Simulation summary

At the PBEsol level, KBe4As3 (space group P4/mmm, No. 123) (remark: doubtful) shows a static dielectric constant of 15.8.
According to PBEsol, Na5PS (space group P4/mmm, No. 123) (remark: doubtful) has a static dielectric constant of 16.1.
According to PBEsol, RbLiMgS2 (space group I-4m2, No. 119) has a static dielectric constant of 9.5.
According to PBEsol, LiTlS (space group P3m1, No. 156) has a static dielectric constant of 15.4.